First-principles data

Task: estimate the DFT (r2SCAN) result for Zr3InN [P4/mbm, #127].
Answer: Re εr at 633 nm wavelength 6.2 and imaginary dielectric function ε2(633 nm) 21

Task: estimate the hybrid DFT (HSE06) result for ScWN3 [P2_1/m, #11].
Answer: theoretical smallest direct band-gap energy Eg,dir 2.10 eV, theoretical band gap in the presence of spin-orbit coupling 2.10 eV and theoretical spin-orbit-corrected direct band-gap energy 2.10 eV

Q: What does DFT (r2SCAN) give for CuAg8Ga2 [C2/m, #12]?
A: The magnitude of the Ga quadrupole coupling constant is 9.33 MHz and the highest NQR transition frequency for Ga is 4.67 MHz.

Q: What does DFT (r2SCAN) give for ScNi2RuC [P4/mmm, #123]?
A: The Sc 3d partial density of states at the Fermi level per eV per Sc atom is 0.15, the Ni 3d partial density of states at the Fermi level per eV per Ni atom is 0.45, the Ru 4d partial density of states at the Fermi level per eV per Ru atom is 0.62 and the C 2p partial density of states at the Fermi level per eV per C atom is 0.27.

Q: What does DFT (r2SCAN) give for CrAu14In [Amm2, #38]?
A: The average QTAIM atomic volume of Cr is 11.8 Å3, the average QTAIM atomic volume of Au is 18.2 Å3 and the average QTAIM atomic volume of In is 15.5 Å3.

Q: What does r2SCAN+rVV10 give for PtAu2Bi6 [P-31m]?
A: The L* value is 86, the CIELAB a* (+ red, − green) is 1, the CIELAB yellow-blue coordinate b* is 0.00 and the chroma (C*ab) is 1.

Task: estimate the DFT (r2SCAN) result for In2SiF6 [P-3m1, #164].
Answer: average QTAIM atomic volume of In 26.4 Å3, average QTAIM atomic volume of Si 2.3 Å3 and average QTAIM atomic volume of F 14.0 Å3

Task: estimate the DFT (r2SCAN) result for ordered Mg0.5Zn0.5Pd3 [P4/mmm, #123].
Answer: absorptive part of the interband relative permittivity at 3 eV 9.8 and absorptive part of the interband relative permittivity at 5 eV 4.9

Task: estimate the DFT (r2SCAN) result for Pd8CuGe2 [Immm, #71].
Answer: Re εr at 633 nm wavelength -8.8 and imaginary dielectric function ε2(633 nm) 19

Task: estimate the DFT (r2SCAN) result for TiPd2Pt9 [P4/mmm, #123].
Answer: absorptive part of the interband relative permittivity at 0.5 eV 152, absorptive part of the interband relative permittivity at 0.75 eV 112, absorptive part of the interband relative permittivity at 1 eV 68, absorptive part of the interband relative permittivity at 1.25 eV 50, absorptive part of the interband relative permittivity at 1.5 eV 41 and absorptive part of the interband relative permittivity at 2 eV 27

Task: estimate the DFT (r2SCAN) result for MgBe2As2 [P-3m1, #164].
Answer: valence-band separation Ev1 − Ev2 0.00 eV

Q: What does DFT (r2SCAN) give for Ta2W [Cmcm]?
A: The absorptive part of the interband relative permittivity at 0.5 eV is 76, the absorptive part of the interband relative permittivity at 0.75 eV is 54, the absorptive part of the interband relative permittivity at 1 eV is 30, the absorptive part of the interband relative permittivity at 1.25 eV is 19, the absorptive part of the interband relative permittivity at 1.5 eV is 16 and the absorptive part of the interband relative permittivity at 2 eV is 18.

Task: estimate the DFT (r2SCAN) result for Ra2EuSbO6 [Fm-3m, #225].
Answer: Eu 5d PDOS per atom integrated over occupied states 1.4, normalized first moment of the occupied Eu 5d projected density of states about the VBM -3.07 eV, Eu 4f PDOS per atom integrated over occupied states 6.2, normalized first moment of the occupied Eu 4f projected density of states about the VBM -1.00 eV, Sb 5s PDOS per atom integrated over occupied states 0.7 and normalized first moment of the occupied Sb 5s projected density of states about the VBM -7.58 eV

Task: estimate the DFT (r2SCAN) result for YCoNi [Imma].
Answer: Y 4d PDOS per atom integrated over occupied states 2.4, mean energy of the filled yttrium 4d states measured from the Fermi level -2.46 eV, Co 3d PDOS per atom integrated over occupied states 7.8, mean energy of the filled cobalt 3d states measured from the Fermi level -2.23 eV, Ni 3d PDOS per atom integrated over occupied states 8.8 and mean energy of the filled nickel 3d states measured from the Fermi level -2.00 eV

Task: estimate the r2SCAN+U result for Ni2Co3Te3O16 [Cm, #8].
Answer: stiffness coefficient c44 45.8 GPa, stiffness coefficient c55 44.7 GPa, stiffness coefficient c66 86.4 GPa, stiffness coefficient c15 8.9 GPa, stiffness coefficient c25 3.2 GPa and stiffness coefficient c35 10.0 GPa

Q: What does DFT (r2SCAN) give for ZrCuGaGe [P4/nmm, #129]?
A: The Zr 4d PDOS per atom integrated over occupied states is 3.2, the mean energy of the filled zirconium 4d states measured from the Fermi level is -2.25 eV, the Cu 3d PDOS per atom integrated over occupied states is 9.7, the mean energy of the filled copper 3d states measured from the Fermi level is -3.48 eV, the Ga 4s PDOS per atom integrated over occupied states is 1.1 and the mean energy of the filled gallium 4s states measured from the Fermi level is -5.95 eV.